Computed values

## the reaction Mo(EtCp)2* + O* → Mo(cyclo[C(CHCH3)CHCHCHCH])(EtCp)* + OH* on Mo(110)
RPBE//rev-vdW-DF2 results
remark: this method puts whole depositions too far uphill
reaction energy for separately adsorbed reactants and products: 0.55 eV

## low-density amorphous InGaZnO4 (5.53 g/cm³), O atom (bonded to 3 In; 1.82 Å from the defect) at an O vacancy holding two H (charge +2; as one H on metal and a hydroxyl; the missing O was bonded to 3 In and 1 Ga; nearest metals Ga at 1.9 Å, In at 2.3 Å, In at 2.4 Å, In at 2.6 Å and In at 3.5 Å)
DFT (r2SCAN) results
remark: such values missed their lab check; a learned potential made the glass; includes a lasting rearrangement of the glass; the sign means little, as η is near 1
¹⁷O quadrupole coupling C_Q (eQV_zz/h): 3.74 MHz
EFG tensor asymmetry: 0.94

## one Mn atom on free-standing monolayer h-BN with a 21.8° tilt boundary of pentagons and heptagons, with B-B bonds, where it lands from below
r2SCAN+rVV10 results
remark: this method missed its lab check
signed height from the midplane of the layer, positive above: -1.88 Å

## AlHf (Cmcm), hop of a host Al atom into an adjacent Al vacancy, jump vector (1, 0.14, 0.5) in fractional coordinates, jump length 4.18 Å
PBEsol + a wind-force scattering model results
remark: the same calculation in r2SCAN missed its lab check; another atom leaves its site on the way; its sign is often wrong in transition metals
wind effective charge–resistivity product K for current along the hop direction (negative if the atom is pushed with the electrons): -53 micro-ohm cm

## Ir(111) with adsorbed CCHCH2CHCCH2CH2CO
rev-vdW-DF2 results
shortest interfacial C–Ir bond, adsorbate C to surface Ir: 1.97 Å
shortest interfacial O–Ir bond, adsorbate O to surface Ir: 2.16 Å
longest carbon-carbon bond length in the adsorbate: 1.53 Å
carbon–oxygen bond length in the adsorbate: 1.27 Å

## gaseous SiMe(OH)2, name: dihydroxo(methyl)silicon
binary-encounter-Bethe (BEB) theory on Hartree-Fock orbitals with an ωB97M-V threshold results
remark: not checked against measurements
maximum total electron ionization cross section σ_max: 9.23 Å²
electron energy at which the ionization cross section peaks: 80 eV

## gas-phase dissociative electron attachment e⁻ + AlMe(O2CH) → Al(O2CH) + CH3⁻
r2SCAN-D4//ωB97X-D3(BJ) results
remark: not checked against measurements
minimum energy thermochemically required for the reaction at 0 K: 2.14 eV

## amorphous In-Ga mixed oxide with a molar In-to-Ga ratio of 1:1, O atom (bonded to 1 In and 2 Ga at 1.84 to 2.11 Å), defect-free, melt-quenched sample 4
HSE06 on r2SCAN geometries results
remark: such values missed their lab check; a learned potential made the glass
¹⁷O quadrupole coupling C_Q (eQV_zz/h): 6.95 MHz

## NiNb4Si (P4/mcc), r2SCAN lattice parameters and atomic positions
r2SCAN + Boltzmann transport with a constant mean free path results
remark: this method missed its lab check; so anisotropic that a polycrystal's value can lie far from the mean
low-field Hall coefficient R0 for H ∥ a at T = 295 K: 2.23 ×10⁻¹⁰ m³/C
low-field ordinary RH (295 K, H ∥ c): 5.80 ×10⁻¹⁰ m³/C
direction-averaged ordinary low-field Hall coefficient RH at 295 K (negative for electrons): 3.42 ×10⁻¹⁰ m³/C

## clean (111)-oriented copper surface, one impact of a neutral 50 eV Ar atom, incident along the normal, on a line that passes 0.71 Å from Cu at the top and 1.90 Å from Cu at the top, slab at 0 K
RPBE molecular dynamics results
remark: not checked against measurements; one trajectory, not a mean
final translational energy E_f of scattered Ar: 4.78 eV
retained energy fraction of reflected Ar: 9.6 %

## Ru(10-11) with adsorbed HCOO
optB88-vdW//rev-vdW-DF2 results
remark: the same calculation in rev-vdW-DF2 missed its lab check
formation energy taking H2O(g), CH4(g) and H2(g) as reference states: 0.37 eV

## bare (111)-oriented aluminum surface, F atom (bonded to Al of the surface) of reacted CF2 (split into CF (on Al) and F (on Al)), surface coverage 0.91 nm⁻²
RPBE ΔSCF on r2SCAN+rVV10 geometries results
remark: not checked against measurements; other products may be lower
ΔEB(F 1s) relative to C-bonded F in CF2 gas with the surface's pre-adsorption work function added: -7.61 eV

## α-alumina, (V_Al–Si_Al) defect complex, charge -2, atom: O with 1 Si at 1.76 Å and 2 Al at 1.80 to 1.81 Å, 1.8 Å from the defect
PBEsol ΔSCF on r2SCAN geometries results
remark: such values missed their lab check
O 1s BE shift vs. pristine crystal: -0.88 eV

## dimerized Si0.5Ge0.5(100)-(2×1) with all dimer atoms singly capped by hydrogen, etch step (*Ge)2(*SiH)GeH + OH(g) → (*Ge)2(*SiH)Ge• + H2O(g) (OH• taking H), 1.22 nm² surface cell
rev-vdW-DF2//r2SCAN+rVV10 results
remark: not checked against measurements; one random arrangement of the alloy
ΣE(isolated products) − ΣE(isolated reactants): -2.30 eV
relative energy of the adsorbed product state (separated reactants = 0): -2.53 eV
desorption energy E_des of the volatile product: 0.23 eV

## interstitial Zn impurity in carbon-doped silicon oxide (SiCOH) with 2 CH3 per 3 Si, q = +1, midgap Fermi level, mean over the most stable site in each supercell
r2SCAN+rVV10 on r2SCAN geometries results
remark: not checked against measurements; the glass is a bond-switching model
solution energy with respect to elemental bulk Zn: 2.38 eV
E_sol vs. isolated Zn atom: 0.69 eV

## clean (10-10) facet of GaN, etch step COF2(g) → COF (on 1 Ga and 1 N) + F (on 1 Ga) (COF2 breaking its C-F bond), 0.99 nm² surface cell
RPBE//r2SCAN+rVV10 results
remark: not checked against measurements; a barrierless path may exist; the path starts from an adduct; the saddle covers only a later part of the step; the saddle covers only part of the step
reverse barrier: 2.00 eV

## reaction Ti(N(CH3)2)2Cl2(g) + 6 SiH3Cl(g) → TiSi2(s) + 2 CH3NCH2(g) + 4 SiCl2(g) + 10 H2(g)
rev-vdW-DF2 results
remark: this method missed its lab check, putting depositions too far uphill
ΔEel for the reaction: 7.83 eV
reaction free energy ΔG(T = 200 °C, pi = 1 bar for each gas): 1.69 eV
reaction free energy ΔG(T = 300 °C, pi = 1 bar for each gas): 0.59 eV
reaction free energy ΔG(T = 400 °C, pi = 1 bar for each gas): -0.53 eV

## polar Pca2₁ phase of ZrO2 with 3.12 cat.% Ti, fully relaxed (zero stress), one Zr31TiO64 SQS realization, single ferroelectric domain, Voigt axes 1 ∥ long lattice vector and 3 ∥ P counted from fluorite
DFT (r2SCAN) results
remark: not checked against measurements
33 component of the piezoelectric stress tensor e: -1.77 C/m2
31 component of the piezoelectric stress tensor e: -2.60 C/m2
32 component of the piezoelectric stress tensor e: -2.27 C/m2
15 component of the piezoelectric stress tensor e: -0.44 C/m2
24 component of the piezoelectric stress tensor e: 0.68 C/m2

## F⁻-induced scission of the Ti–O bond of Ti(OH)3-OSi(OH)3 (a model cluster for Ti silicate) in water, 1 M etchant, 3 more waters treated explicitly, bond from the metal to the incoming group forms first
r2SCAN-D4/SMD//B3LYP-D4 results
remark: this method missed its lab check; the change with temperature is unreliable; the metal has fewer neighbors than in many solids, so may react far more easily than its film; the metal may hold too few waters; ωB97M-V's barriers on metals are below measured ones; forms with a further bridge, which can be much lower, were left out
per-bond log10 TST rate (rate in s⁻¹) for 1 M etchant at T = 80 °C: 7.0

## aqueous [Ir(NH3)(OH)(H2O)4]²⁺, octahedral, singlet
ωB97M-V/SMD//B3LYP-D4 with no outer waters results
IAO partial charge of Ir: 1.31 e
intrinsic atomic orbital charge on the ammonia ligand: 0.36 e
partial charge on the hydroxide ligand from intrinsic atomic orbital analysis: -0.56 e
IAO group charge averaged over the water ligands: 0.22 e
IAO partial charge of the most positively charged hydrogen atom: 0.452 e

## scission of C2H4* into CH2CH* and H* on γ-TiAl(110) terminated by Al
rev-vdW-DF2 results
remark: this method missed its lab check
reaction barrier measured from the adsorbed reactant: 0.33 eV
ETS − E(gas-phase reactant): 0.03 eV

## *CH3C(O)CHC(CH2)O + *O → *CH2C(O)CHC(CH2)O + *OH on Ni(111)
r2SCAN+rVV10//rev-vdW-DF2 results
remark: the same calculation in rev-vdW-DF2 missed its lab check; the barrier may be too low, as DFT didn't follow the whole path
ETS − EIS, with the reactants adsorbed separately as the initial state: 0.97 eV

## Al3Sc (scandium trialuminide) (Pm-3m), free-standing wire, 0.93 nm across and running along [111],, 28 atoms/cell, cell formula Al21Sc7
PBEsol on rescaled r2SCAN geometries results
remark: run without spin, though it may be magnetic
density of states at the Fermi level: 0.647 states/(eV atom)

## gaseous TaF2Cl2⁺, singlet, cation of: dichlorodifluorotantalum
ωB97X-D3(BJ) results
Hirshfeld charge on Ta: 1.05 e
Hirshfeld net atomic charge on each fluorine: -0.11 e
Hirshfeld net atomic charge on each chlorine: 0.08 e